Compound	System	Theory	Remark	Φ_n(P away from electrode) − Φ_n(P toward electrode) [eV]
a shorted capacitor of tetragonal (P4mm) PbTiO3 (001) between Pt(001) electrodes	16 cation planes thick, ending in TiO2 below and PbO above, fcc Pt strained to fit the film, abrupt single-domain model, at the bottom electrode	PBEsol on r2SCAN+rVV10 geometries	the same calculation in r2SCAN+rVV10 missed its lab check; a band edge is near the Fermi level in r2SCAN+rVV10, so carriers may spill into the film; includes any change in the interface's bonding	0.84